BaCaZn₁₀ (Pmmm) by DFT-r2SCAN -> formation energy per atom -0.21 eV per atom